crystal	space group	method	elastic constant C13 [GPa]	elastic constant C33 [GPa]	elastic constant C44 [GPa]	Hill-averaged Poisson ratio
CsBaP	P4/nmm	DFT (LDA)	14.15	35.63	2.60	0.352